According to MS1, a Nb-for-Cr substitution in chromyl fluoride (P2₁/c, No. 14) (1/8 substitution) (remark: doubtful: it includes the strain energy of another functional's geometry) has a substitutional energy of -2.54 eV.

At the r2SCAN+SOC level, the (100) face of Ti₅Au₂Al (I4/mmm, No. 139) (10.0 Å slab) shows a workfunction of 4.07 eV.